With DFT (r2SCAN), we obtain for a neutral N vacancy in rock-salt ScN in Fm-3m a change of the net moment by a vacancy of 0.00 μB. Calculations on Al3AuNb2(11-20) surface in P63/mmc with DFT (r2SCAN) yield a work function of 4.51 eV. With DFT (r2SCAN), we obtain for YP5 (yttrium pentaphosphide) in P21/m an energy of formation of -0.66 eV/atom. With HSE06 with spin-orbit coupling where it matters, averaged at 300 K, over all directions, we obtain for InAs (indium(III) arsenide) a mean hole mass in HSE06 of 0.45 mₑ. In experiments on it, the hole mass is 0.406 m_e (300 K, density-of-states).